{"compound": "BC₂N", "space_group": "Pmm2", "method": "r2SCAN+D4", "effective mass of electrons [m_e]": 0.44}
{"compound": "VOBrCl", "space_group": "C2", "method": "r2SCAN+rVV10", "effective mass of electrons [m_e]": 2.12}
{"compound": "CrS₃Sm", "space_group": "Pnma", "method": "r2SCAN meta-GGA", "effective mass of electrons [m_e]": 0.52}
{"compound": "B₂O₆SnZr", "space_group": "R3̄", "method": "r2SCAN meta-GGA", "effective mass of electrons [m_e]": 1.46}
{"compound": "AlO₆SbSr₂", "space_group": "P3̄m1", "method": "r2SCAN meta-GGA", "effective mass of electrons [m_e]": 0.42}
{"compound": "GeHfTe₄", "space_group": "Cmc2₁", "method": "r2SCAN+rVV10", "effective mass of electrons [m_e]": 0.41}
{"compound": "LiScS2", "space_group": "R-3m", "method": "r2SCAN meta-GGA", "effective mass of electrons [m_e]": 0.61}
{"compound": "Sn2SiS4", "space_group": "P2/c", "method": "r2SCAN+rVV10", "effective mass of electrons [m_e]": 0.58}
{"compound": "Lu₂S₄Zn", "space_group": "Fd3̄m", "method": "r2SCAN meta-GGA", "effective mass of electrons [m_e]": 0.27}
{"compound": "ordered GaSe₀.₅S₀.₅", "space_group": "Pnma", "method": "r2SCAN+D4", "effective mass of electrons [m_e]": 0.49}
{"compound": "wurtz-stannite CdLi₂S₄Sn", "method": "r2SCAN+rVV10", "effective mass of electrons [m_e]": 0.30}
{"compound": "Al₂C₂Ca", "space_group": "P3̄m1", "method": "r2SCAN meta-GGA", "effective mass of electrons [m_e]": 0.40}